Computed values

## rock-salt HfN, (001) surface plane, 13.5 Å film
PBE results
remark: doubtful: it includes the strain energy of another functional's geometry
surface formation energy: 1.40 J/m²

## As4SeS (space group P3m1, no. 156)
rev-vdW-DF2 results
cell length a: 3.704 Å
lattice constant c: 21.63 Å

## ilmenite NiTiO3, (0001) surface plane, 9.2 Å film
PBEsol+U results
magnetization M: 0.40 μ_B/atom

## Fe3Co (space group Immm), (010) surface, 5.9 Å film
PBEsol results
electron work function: 4.94 eV

## EuO (space group Fm-3m, no. 225)
LDA results
magnetization M: 3.50 μ_B/atom
experimental value: saturation moment per atom 3.4 μB (ground state)

## InS, two-dimensional (2D) nanosheet
PW91 results
electron affinity (EA): 4.53 eV

## Y3ScIn2N6 (space group Pmmm, no. 47)
r2SCAN results
remark: doubtful: it includes the strain energy of another functional's geometry
alloy formation enthalpy from the Pmmm parent compounds Sc2InN3 and Y2InN3: 27.31 meV/atom

## double perovskite MgLa2TiO6, (010) surface plane, 11.1 Å film
SevenNet-0 (machine-learned potential) results
surface formation energy: 0.96 J/m²

## Sb2Se2Te (space group R-3m, no. 166), two-dimensional (2D) nanosheet, 2 layers
HSE06 results
ionisation energy: 5.54 eV

## CdZnSe2 (space group P3m1, no. 156), (11-20) surface plane, 8.4 Å film
PBE results
electron affinity (EA): 4.12 eV

## K2NiF4-type Ba2RuO4 (space group I4/mmm), (001) surface, 6.7 Å film
PBE results
electron work function: 1.84 eV

## In3GaAs4 (space group P-43m, no. 215), neutral In-on-As antisite, 32-atom cell, from the pure elements
PBEsol results
remark: doubtful: it includes the strain energy of another functional's geometry
formation energy E_f: 1.93 eV